Simulation summary

ordered InP0.2As0.4Sb0.4 [Imm2] / vdW-DF2 (remark: doubtful: it includes the strain energy of another functional's geometry) / formation energy -0.10 eV/atom